Computed values

With r²SCAN+SOC, we obtain for rhombohedral SnSb3 (#166) a density of states within about 0.4 eV of the Fermi energy of 0.316 states/eV per atom.
With SevenNet-0 (machine-learned potential), we obtain for NbW3CoNi3Ge4 (Pm) a Voigt–Reuss–Hill shear modulus of 36.63 GPa, an E_VRH of 104.0 GPa, an ω_max(Γ) of the simulation cell of 261.5 1/cm, a Poisson's ratio νH in the Hill approximation of 0.420, a longitudinal sound speed in the polycrystalline material of 4.774 km/s and a polycrystalline transverse sound velocity of 1.774 km/s.